Computed values

1. Pd3Cu (space group Cmmm, no. 65): EAM (force field) G_VRH 49.79 GPa, E_VRH 136.7 GPa, ν (Hill average) 0.373, longitudinal sound velocity vl (polycrystalline) 4.678 km s⁻¹, polycrystalline shear wave velocity 2.105 km s⁻¹, Debye temperature derived from elastic moduli 292.3 K